Simulation summary

A B atom (bonded to 4 H and B; one of 2 alike) of intact adsorbed B2H6 on HfO₂(1̄11) (monoclinic, clean surface) (coverage 0.76 per nm²) was studied in PBEsol ΔSCF on r2SCAN+rVV10 geometries (remark: its lab check passed, but had no case like this; at best metastable, as a reacted form is lower), where its B 1s BE (vs. E_vac of the adsorbate-free surface, one-point calibration to experiment) equals 196.14 eV.
the reaction CH3N* → CH3* + N* on Si-terminated ZrSi2(021) (axes c < a < b) was studied in harmonic transition-state theory on optB88-vdW//rev-vdW-DF2 (remark: the same calculation in rev-vdW-DF2 missed its lab check on barriers), where its log10 k_f(200 °C) in s⁻¹ equals -7.8, its log10 k_f(300 °C) in s⁻¹ equals -4.0, its log10 k_f(400 °C) in s⁻¹ equals -1.4 and its log₁₀(k_−1/s⁻¹), reverse step, per site with θ = 1 for each reacting adsorbate, T = 300 °C equals -10.1.